Calculated properties

Task: estimate the r2SCAN+rVV10 result for a (110)-oriented surface of LaRh4Bi12 [Im-3, no. 204].
Answer: workfunction 4.26 eV